Simulation summary

Ni6SbO8 (Fm-3m), (100) facet / DFT (r2SCAN) / surface energy: 0.43 J/m²
Co2TaSn (Fm-3m) / DFT (r2SCAN) / largest atomic moment: 1.45 μB / magnetisation: 0.60 T / size of the spin polarisation at Fermi level: 90 % / lead of parallel spins over the best other order: 44 meV per magnetic atom